Computed values

We ran PET-OMat-S (machine-learned potential) on the (11-20) surface of ScAlN2 (R-3m) (7.6 Å film) and found that its surface energy is 2.5 J/m2.

We ran r2SCAN on the (110) surface of HfTiSi4 (F222) (4.3 Å film) and found that its surface energy is 1.9 J/m2.